{"compound": "ZnNiBaAs2", "space_group": "I-4m2", "method": "vdW-DF", "remark": "doubtful: it includes the strain energy of another functional's geometry", "formation energy from the elements [eV/atom]": -0.54}
{"compound": "barium lutetium tantalate (Ba2LuTaO6)", "space_group": "Fm-3m", "system": "lanthanum dopant on a barium site, 1 in 8", "method": "r²SCAN+SOC", "remark": "doubtful", "substitutional energy [eV]": 1.11}
{"compound": "SrHN", "space_group": "I4mm", "system": "(110) face, 15.9 Å film", "method": "r²SCAN", "surface energy γ [J/m^2]": 0.28}
{"compound": "VHfS2Se2", "system": "neutral vanadium vacancy defect in a sheet, 36-atom cell", "method": "HSE", "D(E) averaged from about 0.4 eV below to about 0.4 eV above EF [states/eV per atom]": 0.165, "spin polarization ratio near the Fermi energy [%]": 8.89, "net spin magnetization integrated over the cell [Bohr magnetons]": 4.936, "largest on-site spin moment [Bohr magnetons]": 1.613}
{"compound": "CuAgBiO3", "space_group": "Pc", "method": "SevenNet-0 (machine-learned potential)", "VRH shear modulus G [GPa]": 17.59, "Young's modulus E in the Hill approximation [GPa]": 48.97, "maximum phonon frequency at Γ (simulation cell) [cm-1]": 482.7, "Poisson's ratio (Voigt–Reuss–Hill average)": 0.392, "longitudinal wave speed cL in a polycrystal [km s⁻¹]": 3.545, "shear sound speed (polycrystalline) [km s⁻¹]": 1.494}
{"compound": "TiWTa2C4", "space_group": "Cmmm", "system": "neutral tantalum-on-tungsten antisite defect, 32-atom cell", "method": "r²SCAN", "average nearest-neighbor outward relaxation at the defect site [Å]": 0.002, "maximum host-atom displacement [Å]": 0.032}
{"compound": "Mn2YB2", "space_group": "I4/mmm", "system": "neutral manganese vacancy defect, 25-atom cell", "method": "r²SCAN", "D(E) averaged from about 0.4 eV below to about 0.4 eV above EF [states/eV per atom]": 0.456, "spin polarization ratio near the Fermi energy [%]": -11.17, "net spin magnetization integrated over the cell [Bohr magnetons]": 16.97, "largest on-site spin moment [Bohr magnetons]": 2.439}
{"compound": "PdTa5", "space_group": "P4/mmm", "system": "(110) face, 7.0 Å film", "method": "PET-OMAD-S (machine-learned potential)", "surface energy γ [J/m^2]": 2.50}
{"compound": "Al6Cu3Ni2Co", "space_group": "Cmmm", "system": "iron dopant on a nickel site, 1 in 4", "method": "r²SCAN", "remark": "doubtful", "substitutional energy [eV]": 0.81}
{"compound": "beta-selenium(IV) oxide", "system": "vanadium dopant on a selenium site (site 2 of 2), 1 in 8", "method": "rVV10", "net spin magnetization integrated over the cell [Bohr magnetons]": 1, "largest on-site spin moment [Bohr magnetons]": 0.728}
{"compound": "AgCrY2C", "space_group": "P4/mmm", "system": "zinc dopant on a silver site, 1 in 6", "method": "r²SCAN+rVV10", "D(E) averaged from about 0.4 eV below to about 0.4 eV above EF [states/eV per atom]": 0.394, "spin polarization ratio near the Fermi energy [%]": -4.77, "net spin magnetization integrated over the cell [Bohr magnetons]": 15.27, "largest on-site spin moment [Bohr magnetons]": 2.488}
{"compound": "1T-titanium(IV) selenide", "method": "HLE17", "D(E) averaged from about 0.4 eV below to about 0.4 eV above EF [states/eV per atom]": 0.393}
{"compound": "Cu3Au-type Mn3Ge", "system": "rhenium dopant on a manganese site, 1 in 24", "method": "GGA-PBEsol", "D(E) averaged from about 0.4 eV below to about 0.4 eV above EF [states/eV per atom]": 1.101, "spin polarization ratio near the Fermi energy [%]": 44.00, "net spin magnetization integrated over the cell [Bohr magnetons]": 40.15, "largest on-site spin moment [Bohr magnetons]": 1.891}
{"compound": "NbVP", "space_group": "P31m", "system": "Mn substituting for V, 1 in 9", "method": "AM05", "D(E) averaged from about 0.4 eV below to about 0.4 eV above EF [states/eV per atom]": 0.611}
{"compound": "IrNb2Si2", "space_group": "C2/m", "system": "neutral interstitial hydrogen atom, 30-atom cell", "method": "r²SCAN", "maximum host-atom displacement [Å]": 0.085}
{"compound": "Ga6PSb3As2", "space_group": "C2", "method": "PBE0-1/3", "average volume per atom [Å³ per atom]": 25.0}
{"compound": "Ca5As4P4", "space_group": "C2/m", "system": "(010) surface, 6.0 Å film", "method": "GGA-PBEsol", "ionization potential [eV]": 3.38}
{"compound": "Tl2MgSiTe4", "space_group": "I-42m", "system": "(100) face, 16.7 Å film", "method": "HSE", "calculated Eg (direct) [eV]": 1.355}
{"compound": "Rh8LiSn15", "space_group": "Imm2", "method": "MS-PBEl", "D(E) averaged from about 0.4 eV below to about 0.4 eV above EF [states/eV per atom]": 0.407}
{"compound": "GaNi2AgF8", "space_group": "Cmmm", "system": "(100) face, 10.0 Å film", "method": "r²SCAN", "surface energy γ [J/m^2]": 0.62}
{"compound": "Ir2Ti3Zr3", "space_group": "R32", "method": "r²SCAN", "density ρ [g cm⁻³]": 9.367, "mean nearest-neighbour (NN) spacing [Å]": 2.655, "a [Å]": 7.509, "unit-cell edge length c [Å]": 8.731, "average distance from Ti to its 14 nearest neighbors [Å]": 3.028, "average distance from Zr to its 14 nearest neighbors [Å]": 3.045}
{"compound": "NbHf2Se2Te4", "space_group": "P3m1", "system": "neutral tellurium vacancy defect (site 4 of 4), 36-atom cell, from the pure elements", "method": "PET-OMAD-S (machine-learned potential)", "remark": "doubtful: it includes the strain energy of another functional's geometry", "defect formation enthalpy ΔHf [eV]": 2.92}
{"compound": "Cu3CoTi4", "space_group": "I4mm", "system": "neutral titanium-on-copper antisite defect (next to 4 Co, 4 Cu and 6 Ti), 32-atom cell, from the pure elements", "method": "r²SCAN", "defect formation enthalpy ΔHf [eV]": 0.85}
{"compound": "PtHfSe3Te", "space_group": "Cm", "system": "two-dimensional crystal, 2 layers", "method": "vdW-DF2", "D(E) averaged from about 0.2 eV below to about 0.2 eV above EF [states/eV per atom]": 0.154}